{"formula": "LiMnF4", "sg": "P2_1/c", "xc": "r²SCAN+U", "electron mass (at 10° from a) [m_e]": 4.0, "electron mass (at 10° from the normal to the ab plane) [m_e]": 11, "electron mass (along b) [m_e]": 15}
{"formula": "C6H5FN2O4", "sg": "Pc", "xc": "r²SCAN+rVV10", "electron mass (along c) [m_e]": 1.8, "electron mass (along b) [m_e]": 28}
{"formula": "NiV2O6", "sg": "P-1", "xc": "r²SCAN+U", "electron mass (at 3° from c) [m_e]": 2.2, "electron mass (at 2° from a) [m_e]": 5.3, "electron mass (at 2° from the normal to the ac plane) [m_e]": 20}
{"formula": "Gd4Zr3O12", "sg": "P-1", "xc": "r2SCAN", "electron mass (at 20° from the normal to the ac plane) [m_e]": 1.4, "electron mass (at 23° from c) [m_e]": 2.0, "electron mass (at 16° from the normal to the bc plane) [m_e]": 8.4}
{"formula": "C9H11CdClN6O", "sg": "P-1", "xc": "r²SCAN+rVV10", "electron mass (at 11° from [1−1−1]) [m_e]": 41}
{"formula": "SrCa2WN4", "sg": "Pmn2_1", "xc": "r2SCAN", "electron mass (along b) [m_e]": 0.89, "electron mass (along c) [m_e]": 0.95, "electron mass (along a) [m_e]": 0.97}
{"formula": "In2Cr3F8", "sg": "P-1", "xc": "r²SCAN+U+rVV10", "electron mass (at 5° from b) [m_e]": 0.77, "electron mass (at 8° from the normal to the bc plane) [m_e]": 1.7, "electron mass (at 7° from the normal to the ab plane) [m_e]": 10}
{"formula": "C16H36Ag2N4O5", "sg": "C2", "xc": "r²SCAN+rVV10", "electron mass (along b) [m_e]": 1.3, "electron mass (normal to the ab plane) [m_e]": 1.4, "electron mass (along a) [m_e]": 12}
{"formula": "WMo3Se2S6", "sg": "P-6m2", "xc": "r²SCAN+rVV10", "electron mass (in the ab plane) [m_e]": 0.45}
{"formula": "Sr7Y6SF30", "sg": "R-3", "xc": "r2SCAN", "electron mass (in the ab plane) [m_e]": 19}
{"formula": "Cs6ZnFeO5", "sg": "Cm", "xc": "r²SCAN+U+rVV10", "electron mass (along b) [m_e]": 0.43, "electron mass (at 3° from [101]) [m_e]": 0.44, "electron mass (at 2° from [10−1]) [m_e]": 0.58}
{"formula": "SrMn(AsO4)2", "sg": "C2/m", "xc": "r²SCAN+U", "electron mass (along b) [m_e]": 13, "electron mass (along [10−1]) [m_e]": 14}